{"formula": "ZnCo2Fe", "sg": "Fm-3m", "xc": "DFT-LDA", "DOS near EF (about ±0.4 eV) [states/eV per atom]": 0.806, "near-EF spin polarization [%]": -13.19, "largest local spin magnetic moment μ_spin [μ_B]": 2.530, "magnetocrystalline anisotropy K per atom (K > 0 for an easy axis) [meV per atom]": 0.000, "magnetocrystalline anisotropy energy density (positive for an easy axis) [MJ/m³]": 0.000, "atomic orbital magnetic moment (most magnetic element) [μ_B]": 0.049}
{"formula": "ordered SnSe0.5S0.5", "sg": "P-1", "case": "2:2 superlattice", "xc": "rev-vdW-DF2", "remark": "doubtful", "directional harmonic mean hole mass ⟨1/mh*⟩⁻¹ [m_e]": 0.127}
{"formula": "ordered CaMo0.5W0.5O4", "sg": "P2/c", "case": "2:2 superlattice", "xc": "MVS", "directional harmonic mean hole mass ⟨1/mh*⟩⁻¹ [m_e]": 2.196}
{"formula": "Ag3Cu3Pt2", "sg": "R-3m", "case": "1:1 superlattice", "xc": "vdW-DF2", "remark": "doubtful: it includes the strain energy of another functional's geometry", "E_form [eV per atom]": 0.11}
{"formula": "PbSnHf", "sg": "C2/m", "case": "2:2 superlattice", "xc": "r2SCAN meta-GGA", "average volume per atom [Å³ per atom]": 23.9}
{"formula": "AlCoRuNb", "sg": "F-43m", "xc": "r2SCAN meta-GGA", "average volume per atom [Å³ per atom]": 14.0}
{"formula": "NiCoPdMoGe2", "sg": "P4mm", "case": "1:1 superlattice", "xc": "DFT (PBEsol)", "remark": "doubtful: the average over energy may be far from the value at the Fermi level itself, and can even change the other way", "DOS near EF (about ±0.4 eV) [states/eV per atom]": 0.886}
{"formula": "Hg3Cd3S4Se2", "sg": "P1", "case": "1:1 superlattice", "xc": "PET-MAD-S 1.6 (machine-learned potential)", "E_form [eV per atom]": -0.52}
{"formula": "PtFeNb2Ta2", "sg": "Cmme", "case": "1:1 superlattice", "xc": "r2SCAN meta-GGA", "density ρ [g/cm^3]": 13.33, "average nearest-neighbor distance [angstrom]": 2.615, "lattice parameter a [angstrom]": 8.624, "b lattice parameter [angstrom]": 8.935, "length of lattice vector c [angstrom]": 5.163, "mean separation ⟨d⟩ between iron and its 10 closest neighbors [angstrom]": 2.622}
{"formula": "Ag4Au2InSn", "sg": "P3m1", "case": "1 + 1 superlattice", "xc": "PET-OMAD-S (machine-learned potential)", "G_VRH [GPa]": 15.07, "E_VRH [GPa]": 42.99, "C11 [GPa]": 113.5, "C12 [GPa]": 84.45, "C13 [GPa]": 84.76, "C33 [GPa]": 144.6}
{"formula": "Ni2FeV", "sg": "P4/mmm", "xc": "TPSS", "remark": "doubtful", "net spin moment [Bohr magnetons per atom]": 0.22}
{"formula": "CoRu2Sc3", "sg": "P4/mmm", "xc": "DFT (PBEsol)", "DOS near EF (about ±0.4 eV) [states/eV per atom]": 0.819}
{"formula": "Pd4AlHfCd2", "sg": "P4/nmm", "case": "2:2 superlattice", "xc": "r2SCAN meta-GGA", "DOS near EF (about ±0.4 eV) [states/eV per atom]": 0.436}
{"formula": "SnHfZn2O6", "sg": "R3", "case": "1:1 superlattice", "xc": "optB86b-vdW+U", "remark": "doubtful", "directional harmonic mean hole mass ⟨1/mh*⟩⁻¹ [m_e]": 1.886}
{"formula": "Hf2YC3", "sg": "P-3m1", "xc": "DFT (PBEsol)", "average volume per atom [Å³ per atom]": 13.3}
{"formula": "ordered Ba0.5Sr0.5O", "sg": "P-6m2", "case": "1:1 superlattice", "xc": "DFT (PBEsol)", "calculated electronic band gap [eV]": 2.69}
{"formula": "ordered Al0.5In0.5B2", "sg": "Pmma", "case": "2:2 superlattice", "xc": "r2SCAN meta-GGA", "DOS near EF (about ±0.4 eV) [states/eV per atom]": 0.152, "G_VRH [GPa]": 70.22, "E_VRH [GPa]": 184.0, "Poisson's ratio (Voigt–Reuss–Hill average)": 0.310, "longitudinal acoustic velocity (polycrystalline average) [km s⁻¹]": 7.086, "speed of sound (shear waves, polycrystal) [km s⁻¹]": 3.715}
{"formula": "GaAlSeS", "sg": "P3m1", "xc": "r²SCANh", "calculated electronic band gap [eV]": 2.31}
{"formula": "C15 Cr2Hf", "xc": "HSE06 hybrid DFT", "calculated electronic band gap [eV]": 0.00}
{"formula": "Mg2TiNb2In", "sg": "Cm", "case": "2 + 2 superlattice", "xc": "DFT (PBEsol)", "average volume per atom [Å³ per atom]": 19.1}
{"formula": "GaLaTe2", "sg": "Pmn21", "xc": "MACE-MPA-0 (machine-learned potential)", "E_form [eV per atom]": -1.11}
{"formula": "ordered Mo0.5W0.5Al5", "sg": "P312", "case": "1:1 superlattice", "xc": "HSE06 hybrid DFT", "average volume per atom [Å³ per atom]": 15.2}
{"formula": "Sc6AsPS4", "sg": "Pmmm", "case": "1 + 1 superlattice", "xc": "DFT-LDA", "remark": "doubtful: it includes the strain energy of another functional's geometry", "E_form [eV per atom]": -2.04}
{"formula": "PdTa2", "sg": "I4/mcm", "xc": "DFT (PBEsol)", "E_form [eV per atom]": -0.11}
{"formula": "ordered Hf0.5Ti0.5Ag", "sg": "Pmm2", "case": "3:3 superlattice", "xc": "r2SCAN meta-GGA", "calculated electronic band gap [eV]": 0.00}
{"formula": "ordered AgAl0.5Ga0.5S2", "sg": "P2221", "case": "2:2 superlattice", "xc": "SCAN", "remark": "doubtful: it includes the strain energy of another functional's geometry", "E_form [eV per atom]": -0.76}
{"formula": "Hf4CN2", "sg": "I-4m2", "xc": "LDA+SOC", "remark": "doubtful: it includes the strain energy of another functional's geometry", "E_form [eV per atom]": -1.54}
{"formula": "RbCN", "sg": "R3m", "xc": "HSE06+BSE", "lowest direct exciton binding energy [eV]": 2.720, "lowest dipole-allowed exciton energy [eV]": 4.582, "strong-absorption onset (α = 10 μm⁻¹) [eV]": 4.489, "reflectance at 589 nm [%]": 5.995, "n(589 nm)": 1.649}
{"formula": "NbHfS2Te2", "sg": "P3m1", "xc": "DFT-LDA", "average volume per atom [Å³ per atom]": 22.7}
{"formula": "InGdO3", "sg": "P3m1", "case": "1:1 superlattice", "xc": "r2SCAN meta-GGA", "net spin moment [Bohr magnetons per atom]": 1.40}
{"formula": "Rh3PuB2", "sg": "P6/mmm", "xc": "DFT (PBEsol)", "average volume per atom [Å³ per atom]": 12.9}
{"formula": "Ga2Co3Mn", "sg": "Cmmm", "xc": "DFT (PBEsol)", "DOS near EF (about ±0.4 eV) [states/eV per atom]": 0.661, "near-EF spin polarization [%]": 39.45, "largest local spin magnetic moment μ_spin [μ_B]": 2.724}